DFT results

In4As3Sb in Amm2 by PBEsol -> formation energy per atom -0.1 eV/atom
Mo3ReS8 in Pmm2, orthorhombic by optB88-vdW -> formation energy per atom -1.0 eV/atom